Calculated properties

compound	symmetry	method	remark	energy of mixing from In2O3 and Al2O3 in the C2/m structure [meV/atom]
AlInO<sub>3</sub>	No. 12	LDA	doubtful: it includes the strain energy of another functional's geometry	0.409